Task: estimate the PBEsol result for a slab model of the (100) surface of ordered Sc0.5In0.5N (~10 Å thick ({110} of the parent cubic lattice), outermost Sc replaced by Y).
Answer: theoretical bandgap 0.29 eV

Q: What does PBE give for the (100) surface of WRuO4 (space group Cmmm) (6.8 Å film)?
A: The average distance from each atom to its closest neighbor is 1.906 Å, the z_max − z_min of the slab's atomic positions is 6.732 Å and the shortest interatomic distance is 1.796 Å.

Task: estimate the r2SCAN+rVV10 result for a neutral tellurium antisite on the antimony site in a sheet of ScSbSeTe2 (relative to the pure elements, supercell of 35 atoms) (remark: doubtful: it includes the strain energy of another functional's geometry).
Answer: ΔEf 1.27 eV

Task: estimate the PBE result for the (100) surface of PtIr (space group No. 12) (film thickness 9.0 Å).
Answer: work function Φ 5.55 eV